DFT results

AcZnAsO(100) surface (space group P4/nmm), 8.3 Å film by mTASK => calculated band gap 1.96 eV
Mg₆ZnIn₂ intermetallic (space group P6̄2m), (101̄0) surface, 14.0 Å film by DFT-PBEsol => calculated band gap 0.00 eV
Co₂PtNi₂Al₅ intermetallic, slab cut parallel to the (101) plane, about 8 Å thick (on the ordered crystal's own axes), with Si for the outermost Al by DFT-HSE06 => calculated band gap 0.00 eV
Rb₂Pt₃S₄ (rubidium platinum sulfide) (space group Fmmm), (110) surface, 5.5 Å film by HISS+SOC => calculated band gap 1.34 eV
ZrNiCuAl intermetallic (space group P6̄m2), (112̄0) surface, 10.3 Å film by DFT-HSE06 => calculated band gap 0.00 eV
ThCr2Si2-type TbFe₂Ge₂(100) surface, 4.0 Å film by DFT-HSE06 => calculated band gap 0.00 eV
Au₆Zn₈Ga intermetallic (space group R3̄), (0001) surface, 10.7 Å film by DFT-HSE06 => calculated band gap 0.00 eV
MnAu₈Cu₂ intermetallic, slab cut parallel to the (110) plane, about 8 Å thick (on the ordered crystal's own axes) by DFT-HSE06 => calculated band gap 0.00 eV
CaHOF(010) surface (space group Pmn2₁), 11.1 Å film by DFT-HSE06 => calculated band gap 6.62 eV
ordered Mg₀.₅Zn₀.₅Sc(110) surface (space group Fm3̄m), 4.8 Å film by BEEF-vdW => calculated band gap 0.00 eV
Zr4NS (space group I41md) by DFT-PBEsol => calculated band gap 0.00 eV
ZrCo₂Al intermetallic (space group Fm3̄m), (110) surface, 10.6 Å film by rVV10 => calculated band gap 0.00 eV
Zn₂Si₂As₃P (space group C2) by DFT-HSE06 => calculated band gap 1.84 eV
NbCoSi (space group P4/nmm) by DFT-r2SCAN => calculated band gap 0.00 eV
CdMn₂Br₆ (cadmium manganese bromide) (space group P3̄1m) by HISS => calculated band gap 4.60 eV
Mg₂Ir₃Sb (magnesium iridium antimonide) (space group P3̄m1), (101̄0) surface, 3.8 Å film by DFT-r2SCAN => calculated band gap 0.00 eV
Ca₄Cu₃AgTe₄F₄ (space group I4̄2m) by DFT-r2SCAN => calculated band gap 2.09 eV
NaAgF2 (space group R-3m), (010) surface, 9.8 Å film by HISS+SOC => calculated band gap 4.25 eV
SrPd2Au4 (space group I4/mmm), (100) surface, 10.4 Å film by DFT-HSE06 => calculated band gap 0.00 eV
Cu₅Al₄ intermetallic (space group I4/mmm) by DFT-HSE06 => calculated band gap 0.00 eV
Ba8Pd4TeS3 (space group C2/m) by DFT-HSE06 => calculated band gap 0.65 eV
InRhBr6 (space group C2) by HSE06+D3 => calculated band gap 3.06 eV
Ti₂CoPd intermetallic (space group Cmmm) by DFT-PBEsol => calculated band gap 0.00 eV
La₃Li₃Bi₄ intermetallic (space group I4̄3d) by SCAN+rVV10 => calculated band gap 0.41 eV